| Formula | Space group | Method | Result | experiment |
|---|---|---|---|---|
| monoclinic indium(II) selenide | C2/m, no. 12 | PBEsol on HSE06 bands with spin–orbit coupling | 300 K electron mobility averaged over x, y and z 182.2 cm² V⁻¹ s⁻¹; hole mobility μ_h at 300 K (averaged over directions) 142.4 cm² V⁻¹ s⁻¹ | InSe (hexagonal): electron mobility = 900 cm²/(V s); InSe (phase not stated): hole mobility = 5 cm²/(V s) |
| Na₃LiTe₂ | P4̄m2, no. 115 | PBEsol on HSE06 bands with spin–orbit coupling | 300 K electron mobility averaged over x, y and z 107.0 cm² V⁻¹ s⁻¹; ab-plane electron mobility μ_e at T = 300 K 104.6 cm² V⁻¹ s⁻¹; c-axis electron mobility at 300 K 111.6 cm² V⁻¹ s⁻¹ | - |